Simulation summary

With PBE+D3(BJ), we obtain for a sheet of TiOCl [Pmmn] (1 layer) (remark: doubtful) a cleavage energy Ecl of 0.31 J m⁻².

With r2SCAN+D3(BJ), we obtain for a sheet of Hf2TiSe6 [C2/m] (1 layer) a cleavage energy Ecl of 0.35 J m⁻².